[ωB97M-V//ωB97X-D3(BJ)] reactant complex of the gas-phase ligand exchange MoH2Cp2 + AlCl3 → MoH2CpCl + AlCpCl2, S = 0 (remark: not checked against measurements): enthalpy relative to the separated reactants at 298 K = -145.0 kJ/mol
[HSE06 on r2SCAN geometries] non-crystalline In-Ga oxide of metal composition In:Ga = 1:1, Ga atom (bonded to 4 O; to 5 O without the defect; 2.34 Å from the defect) at an O vacancy holding two H (charge +2; as one H on metal and a hydroxyl; the missing O was bonded to 1 In and 2 Ga; nearest metals Ga at 1.6 Å, In at 2.1 Å, Ga at 2.7 Å, Ga at 3.0 Å and In at 3.2 Å) (remark: such values missed their lab check; a learned potential made the glass): C_Q (e²qQ/h) of ⁷¹Ga = 21.6 MHz
[r2SCAN+rVV10] GeH₄ on Mo(110) bearing a (2×1) half layer of O at threefold sites, non-dissociative adsorption, θ = 0.89 nm⁻² (remark: not checked against measurements; at best metastable, as a reacted form is lower in r2SCAN+rVV10): electronic adsorption energy ΔE_ads, exothermic negative = -0.48 eV
[scalar-relativistic r2SCAN] isolated neutral Si–Pb diatomic system, lowest-energy electronic solution found, interaction potential in units of the bare nucleus–nucleus Coulomb energy (remark: not checked against measurements): screening function χ at an internuclear separation of 0.6 Å = 0.0347, screening function χ at an internuclear separation of 0.7 Å = 0.0245, screening function χ at an internuclear separation of 0.8 Å = 0.0172, screening function χ at an internuclear separation of 0.9 Å = 0.0120
[ωB97M-V without VV10//ωB97X-D3(BJ)] gaseous BH3(py), name: trihydrido(pyridine)boron (remark: not checked against measurements): average static electronic dipole polarizability = 12.5 Å3
[harmonic transition-state theory on r2SCAN+rVV10//rev-vdW-DF2] surface reaction SiH₂I* → SiHI* + H* on the Si-terminated MnP-type RhSi(011) surface (axes b < a < c) (remark: the same calculation in rev-vdW-DF2 missed its lab check on barriers): base-10 logarithm of the forward reaction rate constant in s⁻¹ at 200 °C = 9.1, base-10 logarithm of the forward reaction rate constant in s⁻¹ at 300 °C = 9.9, base-10 logarithm of the forward reaction rate constant in s⁻¹ at 400 °C = 10.4, log10(k_rev/s⁻¹) at 300 °C, per site at unit coverages = 9.1
[CCSD(T)//ωB97X-D3(BJ)] dissociative electron attachment to gas-phase CHFI₂ yielding F⁻ and CHI₂ (remark: not checked against measurements): thermochemical onset at 0 K = 1.04 eV
[ωB97M-V/SMD//B3LYP-D4] hydrolysis of the Si–Si bond in the SiGe cluster model SiH₂(OH)-Si(SiH₃)(GeH₃)₂ in aqueous solution, adduct-free direct route in pure H₂O, 3 explicit waters in addition to the reactants (remark: this method missed its lab check): effective activation Gibbs energy at 25 °C (maximum rise above the lowest preceding minimum, reactants included) = 83.2 kJ/mol, log10 of the per-bond transition state theory rate in s⁻¹ at 25 °C in pure H2O = -1.8